{"formula": "removal of one hydrogen atom from an isolated MoH6 molecule to leave MoH5", "xc": "r2SCAN-D4//ωB97X-D3(BJ)", "remark": "not checked against measurements", "bond dissociation energy at 0 K [eV]": 2.54}
{"formula": "Mg_5 on clean α-Al2O3(0001)", "case": "lowest heaped or upright form", "xc": "r2SCAN+rVV10", "shortest Mg-Mg distance within the cluster [Å]": 2.94, "shortest distance to a surface O atom [Å]": 2.01, "net Hirshfeld spin moment on the cluster [μB]": 0.0, "adhesion energy against the free cluster frozen in this shape (positive if bound) [eV]": 8.06}
{"formula": "Rh–Re pair (neutral atoms, isolated)", "case": "lowest electronic state found, head-on collision, by centre-of-mass energy", "xc": "scalar-relativistic ωB97M-V", "remark": "not checked against measurements; lacks spin-orbit coupling, which matters here", "distance of closest approach (at 1 eV) [Å]": 1.822, "distance of closest approach (at 3 eV) [Å]": 1.732, "distance of closest approach (at 10 eV) [Å]": 1.570, "distance of closest approach (at 30 eV) [Å]": 1.392, "distance of closest approach (at 100 eV) [Å]": 1.167}
{"formula": "polar orthorhombic (Pca21) ZrO2 with La on 6.25% of the cation sites, Gd on 6.25% of the cation sites and compensating vacancies on 3.12% of the O sites", "case": "stress-free, one quasi-random Zr28La2Gd2O62 cell", "xc": "DFT-r2SCAN", "remark": "not checked against measurements; the polar phase is strongly distorted", "mean optical permittivity": 4.90}
{"formula": "H-free amorphous silicon oxycarbide with 9 at.% C (Si42C10O64 model)", "case": "reaction Si-C + H2 → Si-H + H-C of one molecule with one Si-C bond, at one 1.92 Å bond picked as typical, with the attacked Si bonded to 2 O and 2 C, and the leaving C to 4 Si at angles of 100°, 110° and 113° to the bond, at the transition state", "xc": "r2SCAN+rVV10", "remark": "the glass is a bond-switching model; other bonds change too", "imaginary wavenumber with the rest of the glass held still [cm-1]": 919, "distance from the attacked Si to the leaving C [Å]": 2.47, "distance from the attacked Si to the molecule's attacking H [Å]": 1.68, "distance from the molecule's attacking H to the transferred H [Å]": 1.00, "distance from the leaving C to the transferred H [Å]": 1.39}
{"formula": "gaseous AlH3(CO)⁺", "case": "doublet, in loosely held pieces, cation of: carbonyltrihydridoaluminium", "xc": "ωB97X-D3(BJ)", "shortest Al-H distance [Å]": 1.565, "Al-C distance [Å]": 2.214}
{"formula": "electron-induced dipolar dissociation of gaseous SnCl(NH2) into SnCl⁺ and NH2⁻", "xc": "ωB97M-V//ωB97X-D3(BJ)", "remark": "not checked against measurements", "thermochemical threshold energy at 0 K [eV]": 9.73}
{"formula": "H-terminated Si(100)-(2×1) (one H per dimer atom)", "case": "etch step (*Si)2(*SiH)SiH + F2(g) → (*Si)(*SiH)SiHF + *SiF (F2 breaking the Si-Si back bond; biaxially strained by +2%), 1.23 nm² cell", "xc": "r2SCAN+rVV10", "length of the new Si-F bond in the product (shorter of two) [Å]": 1.60, "length of the new Si-F bond in the product (longer of two) [Å]": 1.63}
{"formula": "Si0.5Ge0.5(100), with OH on each dimer's Si and H on its Ge, on alternate sides of the row", "case": "reaction O-H* + SiMe3(NMe2) → O-SiMe3* + HNMe2 (SiMe3(NMe2) = (dimethylamino)trimethylsilane), 1.22 nm² cell", "xc": "rev-vdW-DF2//r2SCAN+rVV10", "remark": "not checked against measurements; one random arrangement of the alloy", "reaction energy (from the separated reactants to the adsorbed products) [eV]": -1.25, "reaction energy (from the separated reactants to the separated products) [eV]": -0.94, "desorption energy of the gaseous product [eV]": 0.30}
{"formula": "atomic Lu(ads) on the Lu/Si-terminated (001) plane of CrB-type LuSi", "case": "ideal cut", "xc": "DFT-PBEsol", "remark": "the same calculation in r2SCAN missed its lab check on pure metals' adatoms; this ideal face wouldn't be stable in equilibrium", "migration barrier (along [100]) [eV]": 1.39, "activation energy of diffusion, formation plus migration (along [100], stoichiometric crystal at 300 °C) [eV]": 2.92, "migration barrier (across [100]) [eV]": 1.65, "activation energy of diffusion, formation plus migration (across [100], stoichiometric crystal at 300 °C) [eV]": 3.18}
{"formula": "amorphous Si3N4 with 4.3 NH2 and 4.3 NH per nm²", "case": "(cyclopentadienyl)tris(dimethylamido)hafnium adsorbed on a full inhibitor layer of acetic acid (bound by AcOH + NH2* → C2H3O2* + NH3; 4.3 per nm²), 1.16 nm² cell", "xc": "transition-state theory on optB88-vdW//r2SCAN+rVV10", "remark": "not checked against measurements; one patch of a glass that a learned potential made; the slab has a lower form; with estimated vibrations", "Arrhenius activation energy of molecular desorption (250 °C) [eV]": 1.02, "log10 of the rate constant of molecular desorption in s⁻¹ (150 °C)": 6.9, "log10 of the rate constant of molecular desorption in s⁻¹ (250 °C)": 9.2, "log10 of the rate constant of molecular desorption in s⁻¹ (350 °C)": 10.8}
{"formula": "CO2 on a free-standing WSe2 monolayer", "case": "coverage 0.66 per nm², intact", "xc": "r2SCAN+rVV10", "deformation energy of the surface [eV]": 0.00, "deformation energy of the adsorbate [eV]": 0.00, "interaction energy of the deformed adsorbate and surface [eV]": -0.18, "nonlocal dispersion term of the adsorption energy [eV]": -0.12, "zero-point energy change on adsorption [eV]": 0.01, "highest harmonic wavenumber of the adsorbate [cm-1]": 2402}
{"formula": "zinc-blende BP", "case": "carbon atom occupying a boron lattice site, charge +1, no free-carrier scattering, 1e20 defects/cm³", "xc": "r2SCAN + T-matrix and Boltzmann transport", "remark": "this method missed its lab check on dopants that give free carriers", "mean phonon-defect scattering rate from the mass change alone (1.5 THz) [ns⁻¹]": 5.1e-05, "mean phonon-defect scattering rate from the mass change alone (2 THz) [ns⁻¹]": 0.00016, "mean phonon-defect scattering rate from the mass change alone (3 THz) [ns⁻¹]": 0.00087, "mean phonon-defect scattering rate from the mass change alone (4 THz) [ns⁻¹]": 0.0030, "mean phonon-defect scattering rate from the mass change alone (6 THz) [ns⁻¹]": 0.022, "mean phonon-defect scattering rate from the mass change alone (8 THz) [ns⁻¹]": 0.097}
{"formula": "gaseous Ru(C6H6)(C4H6)⁺", "case": "doublet, cation of: (benzene)(butadiene)ruthenium", "xc": "ωB97X-D3(BJ)", "Hirshfeld charge on the Ru atom [e]": 0.42, "Hirshfeld charge on the benzene ligand [e]": 0.42, "Hirshfeld charge on the butadiene ligand [e]": 0.16, "Hirshfeld spin population on the Ru atom": 0.69, "Hirshfeld spin population on the benzene ligand": 0.10, "Hirshfeld spin population on the butadiene ligand": 0.21}
{"formula": "AlN(10-10), with one NH2 on each top Al and one H on each top N", "case": "C atom (in CH3Al; bonded to 3 H and Al) of the adsorbed product of the step N-H* + N-AlMe2* → (N)2AlMe* + CH4 (earlier: AlMe3 monomer binds at N-H and loses Me as CH4), coverage 1.08 per nm²", "xc": "r2SCAN ΔSCF on r2SCAN+rVV10 geometries", "remark": "not checked against measurements; the product may have lower forms", "core-level C 1s binding-energy shift (relative to C bonded to 3 H and Al in gaseous AlMe3) [eV]": -1.51, "initial-state part of the C 1s shift (relative to C bonded to 3 H and Al in gaseous AlMe3) [eV]": -0.37, "final-state (screening) part of the C 1s shift (relative to C bonded to 3 H and Al in gaseous AlMe3) [eV]": -1.14}
{"formula": "PtSi thermal ALD (Pt(PF3)4 → SiH3Cl pulse sequence) on PtSi(011) (Si-terminated, b < a < c)", "case": "doses: 10 Pa for 2 s then 100 Pa for 10 s, with 5 s purges", "xc": "a mean-field microkinetic model on r2SCAN+rVV10//rev-vdW-DF2 (worse than guessing on published processes)", "remark": "this model missed its lab check; growth from the precursor alone may be false; some by-products' volatility is assumed; saturation is unsure, as dense layers rebuild the surface; no growth of PtSi; that may be false, as this functional puts deposition too far uphill", "net Pt growth per cycle (100 °C) [atoms/nm²]": 0.00, "net Si growth per cycle (100 °C) [atoms/nm²]": 0.00, "net Pt growth per cycle (200 °C) [atoms/nm²]": 0.00, "net Si growth per cycle (200 °C) [atoms/nm²]": 0.00}
{"formula": "W", "sg": "#229", "case": "in uniaxial strain normal to (100), lateral lattice held", "xc": "DFT-r2SCAN", "longitudinal modulus (at small strain) [GPa]": 567}
{"formula": "vitreous Sc2O3", "case": "reaction Sc-O + H2O → Sc-OH + H-O of one molecule with one Sc-O bond, at one 2.31 Å bond picked as typical, with the attacked Sc bonded to 7 O, and the leaving O to 4 Sc at angles of 90°, 100° and 132° to the bond", "xc": "PBE0-D3(BJ) on r2SCAN+rVV10 geometries", "remark": "the same calculation in r2SCAN+rVV10 missed its lab check on reaction energies; a learned potential made the glass; other bonds change too; the search is unsure in glasses with a metal", "reaction energy (from the free gas and the empty glass, negative if favourable) [eV]": 1.09}
{"formula": "Ce-substituted Pca2₁ Hf0.5Zr0.5O2, 6.25% of cation sites", "case": "(111) film at -2% biaxial strain, one quasi-random Hf15Zr15Ce2O64 cell, uniform polarization reversal with the polar and spacer layers swapping roles", "xc": "HSE06 on r2SCAN+rVV10 geometries", "computed band gap (at the transition state) [eV]": 4.18}
{"formula": "Ga-doped rutile TiO2 with 2 Ga replacing Ti and 1 O vacancy per 8 formula units", "case": "lowest arrangement found, (110) film clamped to the lattice of SnO2, space group P1, the ideal rutile cell's axes a ≤ b", "xc": "DFT-PBEsol", "remark": "not checked against measurements; for one orientation of the dopants", "lattice constant a [Å]": 4.550, "lattice constant b [Å]": 4.589, "lattice constant c [Å]": 3.212, "volume per formula unit [Å³]": 33.48, "largest deviation of a cell angle from 90° [degrees]": 3.0}
{"formula": "H-covered (000-1) surface of 4H-SiC", "case": "reaction H(g) + H* → H2(g) (abstraction by a radical) at a surface C atom, 0.98 nm² cell", "xc": "transition-state theory on ωB97M-V//r2SCAN+rVV10", "remark": "r2SCAN+rVV10 missed its lab check on barriers", "log10 of the rate of crossing the barrier in s⁻¹ (from the gas at 1 Torr, per free site, 1100 °C)": 4.7, "log10 of the rate of crossing the barrier in s⁻¹ (from the gas at 1 Torr, per free site, 1350 °C)": 4.9, "log10 of the rate of crossing the barrier in s⁻¹ (from the gas at 1 Torr, per free site, 1600 °C)": 5.0}
{"formula": "bare Cu(111)", "case": "surface Cu atom (bonded to 9 Cu, and to O of the adsorbate; 0.1 Å above the adsorbate-free surface's top heavy atom; one of 3 alike) beside reacted N2O (split into N2 (on Cu) and O (on Cu)), coverage 1.14 per nm²", "xc": "r2SCAN+rVV10", "remark": "other products may be lower", "shortest bond length Cu-Cu [Å]": 2.46, "longest bond length Cu-Cu [Å]": 2.68, "bond length Cu-O (to the adsorbate) [Å]": 1.88}
{"formula": "wurtzite AlN with Gd on 16.7% of the cation sites", "case": "(0001) film at -2% biaxial strain, one quasi-random Al40Gd8N48 cell, single domain", "xc": "DFT (LDA)", "remark": "not checked against measurements", "elastic constant C11 [GPa]": 326, "elastic constant C12 [GPa]": 160, "elastic constant C13 [GPa]": 127, "elastic constant C33 [GPa]": 328, "elastic constant C44 [GPa]": 77}
{"formula": "clean (110) surface of NiAl", "case": "Mo atom (bonded to 5 Cl, and to Ni of the surface) of intact adsorbed MoCl5, coverage 1.08 per nm²", "xc": "PBEsol ΔSCF on r2SCAN+rVV10 geometries", "remark": "its lab check passed, but had no case like this; may be in another magnetic state; its calibration, in a metal, may not carry over; about the mean of a spin-split line; less sure for a transition metal in a compound", "core-level Mo 3d5/2 binding energy (from the Fermi level, calibrated to one measured line) [eV]": 228.01}
{"formula": "N on O's site in amorphous In-Ga-Zn oxide (In:Ga:Zn = 2:1:1)", "case": "at an O site originally bonded to Zn at 1.91 Å, Zn at 1.95 Å, In at 2.18 Å, In at 2.28 Å, Fermi level at the conduction band minimum, against ½N2 and ½O2", "xc": "DFT-r2SCAN", "remark": "a learned potential made the glass; not checked against measurements, and a related check on crystals missed; one site in one model", "formation energy (charge +1) [eV]": 5.62, "formation energy (charge -1) [eV]": 4.20}
{"formula": "zinc-blende InP", "sg": "F-43m", "case": "vacancy of In, charge 0, spin 1/2, about Cs symmetry, nucleus: In with 4 P at 2.55 to 2.56 Å, 4.33 Å from the atom with the most spin", "xc": "r2SCAN on HSE06 geometries", "remark": "a lower, rearranged state exists; the state is in doubt", "net spin on the atom (in its Voronoi cell) [electrons]": 0.016}
{"formula": "electron-induced dipolar dissociation of gaseous Ni(NH2)2 into Ni(NH2)⁺ and NH2⁻", "xc": "B2GP-PLYP-D3(BJ)//ωB97X-D3(BJ)", "remark": "not checked against measurements", "thermochemical threshold energy at 0 K [eV]": 9.80}
{"formula": "reaction cyclo[CH(SiH)CHCHCHCH]* → cyclo[CH(Si)CHCHCHCH]* + H* on Si-terminated hexagonal MoSi2(10-11)", "xc": "optB88-vdW//rev-vdW-DF2", "remark": "the same calculation in rev-vdW-DF2 missed its lab check", "activation barrier from the adsorbed reactant [eV]": 0.18}
{"formula": "the reaction CH3CH2CH2CH2* → CH3CH2CH2CH* + H* on Si-terminated Mo3Si(110)", "xc": "harmonic transition-state theory on optB88-vdW//rev-vdW-DF2", "remark": "the same calculation in rev-vdW-DF2 missed its lab check on barriers", "log10 of the forward rate constant in s⁻¹ (200 °C)": 3.2, "log10 of the forward rate constant in s⁻¹ (300 °C)": 5.0, "log10 of the forward rate constant in s⁻¹ (400 °C)": 6.3, "log10 of the backward rate constant in s⁻¹ (300 °C, per site at unit coverages)": 11.7}
{"formula": "O-covered Mo(110) (0.50 ML, threefold sites, 2×1)", "case": "O atom (bonded to C, and to 2 Mo of the surface; O-C 1.30 Å, O-surface Mo 2.17 to 2.21 Å) of intact adsorbed W(CO)6, coverage 0.89 per nm²", "xc": "RPBE ΔSCF on r2SCAN+rVV10 geometries", "remark": "its lab check passed, but had no case like this; at best metastable, as a reacted form is lower", "core-level O 1s binding energy (from the Fermi level, calibrated to one measured line) [eV]": 531.61}
{"formula": "amorphous-phase InGaZnO4", "case": "O atom (neighbours Ga at 1.86 Å (which has 5 O), In at 2.02 Å (6 O), In at 2.11 Å (6 O)), defect-free, quenched sample 6, 1 eV broadening, energy scale calibrated to ZnO's measured peak", "xc": "LAK with a full core hole on r2SCAN geometries", "remark": "such values missed their lab check; a learned potential made the glass", "onset of the O K-edge absorption (where the cross-section reaches 0.25 Mb) [eV]": 531.65, "centroid of the O K-edge absorption (over 528 to 548 eV) [eV]": 538.65, "peak energy of the O K-edge absorption (1st of 2 peaks) [eV]": 537.1, "peak energy of the O K-edge absorption (2nd of 2 peaks) [eV]": 545.9}
{"formula": "interstitial oxygen in amorphous indium zinc oxide (In:Zn = 5:1)", "case": "at a site where it rests at charge 0 as a peroxide ion, with O bonded to In at 2.12 Å, In at 2.19 Å, and O bonded to In at 2.18 Å, In at 2.42 Å", "xc": "DFT-r2SCAN", "remark": "a learned potential made the glass; not checked against measurements, and a related check on crystals missed; the RPA puts such levels lower in energy; one site in one model", "transition level below conduction band (0/-2) [eV]": 0.20}